First-principles data

* spinel V2FeO4: r2SCAN+U+rVV10 K_0 188 GPa
* BiNbO4 (space group C2221): r²SCAN K_0 26 GPa
* W2MgO6 (space group Pbcn, #60): r2SCAN+U K_0 171 GPa
* NiTh2C (space group Cmcm, #63): r²SCAN K_0 112 GPa
* pilsenite (Bi4Te3): r2SCAN+rVV10 K_0 37 GPa
* Mn2BN (space group P63/mmc, #194): r²SCAN K_0 139 GPa
* Cu8Si (space group Fm-3m, #225): r²SCAN K_0 162 GPa
* MoSbO4 (space group I41md, #109): r2SCAN+U K_0 203 GPa
* CrInO3 (space group Pnma, #62): r²SCAN K_0 214 GPa
* IrOsTi3 (space group P4mm, #99): GGA-PBEsol K_0 220 GPa
* Mn4NbZr (space group F-43m, #216): GGA-PBEsol K_0 221 GPa
* Li3Be2PO4F4 (space group I-4, #82): r²SCAN K_0 58 GPa
* MoCrNa2O4 (space group P2/m, #10): r2SCAN+U K_0 122 GPa
* VMn4Cu3Te8 (space group P-42m, #111): r2SCAN+rVV10 K_0 23 GPa
* Mn2Ba2O5 (space group Ama2, #40): r²SCAN K_0 100 GPa
* ZnFe2W (space group Fm-3m, #225): r²SCAN K_0 181 GPa
* CuCsPoTe2Se (space group P212121, #19): r2SCAN+rVV10 K_0 20 GPa
* Co7Ge (space group Im-3m, #229): r²SCAN K_0 193 GPa
* GaCuNiSc (space group F-43m, #216): r²SCAN K_0 131 GPa
* Co6Ta6Si (space group R-3m, #166): GGA-PBEsol K_0 256 GPa
* TaCo3O6 (space group R3, #146): r2SCAN+U K_0 186 GPa
* RuSb2O6 (space group P42/mnm, #136): r²SCAN K_0 190 GPa
* MnCuLa2O6 (space group P-1, #2): r2SCAN+rVV10 K_0 159 GPa
* perovskite RhBiO3: r²SCAN K_0 194 GPa
* NiZr3Sc3Sb2 (space group P-62m, #189): GGA-PBEsol K_0 98 GPa
* In2AgAsS2 (space group I-4m2, #119): r2SCAN+rVV10 K_0 61 GPa
* Ba2BiSbO6 (space group Fm-3m): r²SCAN K_0 134 GPa
* CaSb4Te4 (space group P-3m1, #164): r2SCAN+rVV10 K_0 35 GPa
* Ti5Mn4Al (space group P4/m): r²SCAN K_0 68 GPa
* Mn3TiHfSiH3 (space group R3m, #160): GGA-PBEsol K_0 193 GPa
* BiTlLi2 (space group Fm-3m, #225): r2SCAN+rVV10 K_0 33 GPa
* CaBe4CN2 (space group R-3m): r²SCAN K_0 180 GPa